hafnium dibromide (space group P6₃/mmc) by HSE06+D3 => magnetic moment 0.00 μ_B/atom